Calculated properties

Ba2CoCuN2 (space group Pmmm) was studied in hybrid DFT (HSE06), where its formation energy from the elements equals -0.40 eV atom⁻¹. CaCu2O3 (space group Cmmm, #65) was studied in DFT (r2SCAN), where its formation energy from the elements equals -1.53 eV atom⁻¹. Al4Cu3Pt (space group P4/mmm, #123) was studied in revTPSS (remark: doubtful: it includes the strain energy of another functional's geometry), where its formation energy from the elements equals -0.37 eV atom⁻¹. BaIrGeO6 (space group P312) was studied in vdW-DF-C09 (remark: doubtful: it includes the strain energy of another functional's geometry), where its formation energy from the elements equals -1.71 eV atom⁻¹. Mn4PAs3 (space group Pm) was studied in hybrid DFT (HSE06) (remark: doubtful: it includes the strain energy of another functional's geometry), where its formation energy from the elements equals 0.05 eV atom⁻¹. Within PET-OMat-S (machine-learned potential), Ga4La2MnNi3 (space group P-4m2, #115) is found to have a formation energy from the elements of -0.48 eV atom⁻¹. InPd5Zr4 (space group P4/mmm, #123) was studied in r²SCAN+SOC, where its formation energy from the elements equals -0.61 eV atom⁻¹. S2Se6VZr3 (space group P3m1, #156) was studied in PET-OMat-S (machine-learned potential) (remark: doubtful: it includes the strain energy of another functional's geometry), where its formation energy from the elements equals -1.17 eV atom⁻¹.